Simulation summary

Within DD-PBE0, F on O's site in amorphous In-Zn oxide (In:Zn = 1:1) (at an O site originally bonded to Zn at 1.96 Å, In at 2.09 Å, In at 2.14 Å, Zn at 2.22 Å) (remark: a learned potential made the glass; not checked against measurements; one site in one model; includes a lasting rearrangement of the glass) is found to have a transition level below conduction band (+1/-1) of -0.99 eV.